* methylated a-SiO$_2$ representing SiOCH, with surface densities of 2.8 nm⁻² for Si-CH$_3$ and 1.4 nm⁻² for OH, reaction [CO2]H* + RuO4 → [CO2]ORuO2(OH)* at a full inhibitor layer of HCOOH (bound by HCOOH + OH* → CHO2* + H2O; 1.4 per nm²), 1.45 nm² supercell: r²SCAN+rVV10 (remark: one patch of a glass that a learned potential made; the slab may have a lower form) d(H–O) of the reacting pair at the TS 1.25 Å, d(C–O) of the reacting pair at the TS 2.11 Å, d(C–H) of the reacting pair at the TS 1.31 Å